compound; case; method; remark; result
LaF3(0001) slab; reaction La(HCOO)2* + F* + HCOOH(g) → La(HCOO)3* + HF(g) at a top La atom (originally bonded to 9 F), lateral cell area of 1.33 nm²; r2SCAN+rVV10; not checked against measurements; reaction energy of the ligand's uptake -0.04 eV
hydroxylated monoclinic HfO2(-111), with 2.3 terminal OH and 2.3 bridging OH per nm²; reaction OH* + CF3COOH → O2CCF3* + H2O (surface group's replacement), 1.31 nm² cell; r2SCAN+rVV10; "not checked against measurements; a more strongly bound state lies off this path"; adsorption energy before reaction (negative if bound) -0.97 eV
rhombohedral AlF3; Sb dopant on an Al site; G0W0@r2SCAN + r2SCAN relaxation energies; "the host's gap may be too narrow; not converged with the cell's size; not checked against measurements"; "transition level above valence band (+1/0) 5.76 eV; transition level above valence band (0/-2) 11.11 eV"
B-substituted wurtzite GaN (6.25% cation-site substitution); no applied stress, one quasirandom Ga45B3N48 supercell, lowest-energy route found for polarity inversion of 48 f.u., path unconstrained; r²SCAN; not checked against measurements; switching barrier 113.4 meV per formula unit
interstitial H in amorphous InGaZnO4 of low density (4.75 g/cm³); 168-atom sample no. 8; DD-PBE0 + transition-state theory with r2SCAN prefactors; "a learned potential made the glass; the activation energy is too high, to judge by measurements"; "log10 of the defect's diffusivity in cm²/s (charge +1, at 100 °C) -26.6; log10 of the defect's diffusivity in cm²/s (charge +1, at 200 °C) -21.4; log10 of the defect's diffusivity in cm²/s (charge +1, at 300 °C) -18.0; log10 of the defect's diffusivity in cm²/s (charge +1, at 400 °C) -15.6"
aqueous cleavage of the Si-O bond of Si(CH3)3-OSi(OH)3 (a cluster model of a silylated oxide or low-k film) by water (helped by acetic acid); 3 additional explicit water molecules, 1 M etchant, direct pathway without adduct formation; ωB97M-V/SMD//B3LYP-D4; this method missed its lab check; "electronic energy of the reactant complex relative to the separated reactants -58.9 kJ/mol; electronic energy of the transition state relative to the separated reactants (Si-O forms, Si-O breaks and H transfer) 36.8 kJ/mol; electronic energy of the product complex relative to the separated reactants -36.8 kJ/mol"
Cu2O(100) with 5.6 bridging OH/nm² (model of native copper oxide); "reaction [C4H9S]* + HfCl4 → Cl* + [C4H9S]HfCl3 at a full inhibitor layer of butanethiol (bound by BuSH + OH* → C4H9S* + H2O; 5.6 per nm²), less one molecule per cell,, 1.43 nm² surface unit cell, gas-phase pressure of 10 Pa"; transition-state theory on rev-vdW-DF2//r2SCAN+rVV10; "not checked against measurements; from a constrained structure, not a true saddle; the true top may be higher; with estimated vibrations"; log10 of the rate constant of the reaction from the adsorbed state in s⁻¹ (250 °C) -9.2
amorphous In-Zn oxide (In:Zn = 5:1); "In atom (bonded to 6 O; 2.73 Å from the defect) at interstitial H (charge +1; as a hydroxyl; nearest metals Zn at 2.6 Å, In at 2.7 Å, Zn at 2.8 Å, In at 2.9 Å and In at 3.2 Å)"; r²SCAN; "such values missed their lab check, which had only other elements; a learned potential made the glass"; "quadrupole coupling C_Q of ¹¹⁵In 175 MHz; field-gradient asymmetry η 0.49"
Cr3Si-type PtMo3; r2SCAN-relaxed structure; r²SCAN; the lattice has imaginary phonons at 295 K in one or more functionals; mean Fermi velocity 4.44 ×10⁵ m/s
zircon-type ZrSiO4; Al dopant on a Si site; r2SCAN with HSE06 band edges + a polaron self-interaction correction; "such peaks were too low in GaN; this method missed its lab check on levels"; emission peak if radiative (electron capture at charge 0) 4.29 eV
breaking of the silicon-silicon bond in SiH2(OH)-SiH3 (a molecular model of silicon) by liquid water; direct pathway with no adduct intermediate, in pure water, 3 extra water molecules treated explicitly; ωB97M-V/C-PCM//B3LYP-D4; "this method missed its lab check; in ωB97M-V/SMD it lies below a neighboring minimum, so is no barrier from that side"; Gibbs energy of the second transition state relative to the separated reactants (2 H transfers, 25 °C) 84.3 kJ/mol
wurtzite Zn0.67Mg0.33O:Zr with 2.08% cation-site substitution and 2.08% of cation sites vacant for charge compensation; zero stress, one Zn30Mg16ZrO48 special quasirandom structure (SQS); r²SCAN; not checked against measurements; electromechanical coupling kt² 19.5 %